{"compound": "elementary step HCOOH* → COOH* + H* on CO-covered Rh(111) with 6.0 preadsorbed CO per nm²", "system": "A = 1.01 nm²", "method": "rev-vdW-DF2", "remark": "this method missed its lab check on clean surfaces' barriers; any barrier to entering the layer is left out", "transition-state energy referenced to the vapor-phase reactant [eV]": -0.45}
{"compound": "reaction Ru(PhEt)(chd)* → Ru(cyclo[C(CHCH3)CHCHCHCHCH])(chd)* + H* on Ru(0001) precovered with 7.5 O per nm²", "system": "1.59 nm² cell, PhEt: ethylbenzene, chd: 1,3-cyclohexadiene", "method": "rev-vdW-DF2", "remark": "this method missed its lab check on clean surfaces' barriers; any barrier to entering the layer is left out", "transition-state energy referenced to the vapor-phase reactant [eV]": -1.17}
{"compound": "the reaction O2* → 2 O* on Ir(111) precovered with 1.2 (EtCp) per nm²", "system": "1.61 nm² cell", "method": "optB88-vdW//rev-vdW-DF2", "remark": "the same calculation in rev-vdW-DF2 missed its lab check on clean surfaces' barriers; any barrier to entering the layer is left out", "transition-state energy referenced to the vapor-phase reactant [eV]": -1.53}
{"compound": "elementary step HCOOH* → HCOO* + H* on CH2CHCH2-covered Mo(110) with 2.7 preadsorbed CH2CHCH2 per nm²", "system": "A = 1.12 nm²", "method": "r2SCAN+rVV10//rev-vdW-DF2", "remark": "the same calculation in rev-vdW-DF2 missed its lab check on clean surfaces' barriers; the barrier may be too high, as the path starts above the reactants' lowest state; any barrier to entering the layer is left out", "transition-state energy referenced to the vapor-phase reactant [eV]": -0.90}
{"compound": "CH3CHCH2* → CH3CHCH* + H* on the Si-terminated CoSi2(111) surface", "method": "RPBE//rev-vdW-DF2", "remark": "the saddle has no imaginary mode on a rigid slab", "transition-state energy referenced to the vapor-phase reactant [eV]": 0.91}
{"compound": "reaction AlCpI2* → AlI2* + (Cp)* on Al-terminated θ-CuAl2(001)", "method": "rev-vdW-DF2", "remark": "this method missed its lab check", "transition-state energy referenced to the vapor-phase reactant [eV]": -1.66}
{"compound": "reaction Ti(N(CH3)2)4* → Ti(CH3NCH2)(N(CH3)2)3* + H* on Si-terminated C54-TiSi2(111)", "method": "RPBE//rev-vdW-DF2", "remark": "the barrier may be too low, as DFT didn't follow the whole path", "transition-state energy referenced to the vapor-phase reactant [eV]": 1.74}
{"compound": "surface reaction SiCl3N(CH3)2(a) → N(CH3)2(a) + SiCl3(a) on Si-terminated MnP-structured RhSi(011) (axes b < a < c)", "method": "RPBE//rev-vdW-DF2", "remark": "further bonds break past the saddle", "transition-state energy referenced to the vapor-phase reactant [eV]": 1.07}
{"compound": "SiH3Br* → SiH3* + Br* on the Si-terminated TaSi2(10-12) surface", "method": "RPBE//rev-vdW-DF2", "remark": "it probably has a faster way to split", "transition-state energy referenced to the vapor-phase reactant [eV]": 0.72}
{"compound": "the reaction SiHI3* → SiHI2* + I* on Cu(111)", "method": "RPBE//rev-vdW-DF2", "remark": "it probably has a faster way to split; a reactant or product has no intact minimum", "transition-state energy referenced to the vapor-phase reactant [eV]": 0.76}
{"compound": "the reaction Al(Me-amd)(CH3)2* → Al(CH3)2* + Me-amd* on Al/Co-terminated CoAl(110)", "system": "Me-amd: N,N'-dimethylacetamidinate", "method": "r2SCAN+rVV10//rev-vdW-DF2", "remark": "the same calculation in rev-vdW-DF2 missed its lab check; the barrier may be far too high, as the path may not begin at the reactant's lowest pose; the slab's lower magnetic state isn't used", "transition-state energy referenced to the vapor-phase reactant [eV]": -1.83}
{"compound": "MoO2Cl2* dissociation to MoOCl2* + O* over O-precovered (7.3 nm⁻²), Si-terminated tetragonal MoSi2(112)", "system": "A = 1.24 nm²", "method": "r2SCAN+rVV10//rev-vdW-DF2", "remark": "the same calculation in rev-vdW-DF2 missed its lab check on clean surfaces' barriers; the layer has a lower arrangement that the search missed; the surface itself rearranges; may include a further rebuilding of the surface; only an estimate, as no saddle converged", "transition-state energy referenced to the vapor-phase reactant [eV]": -3.70}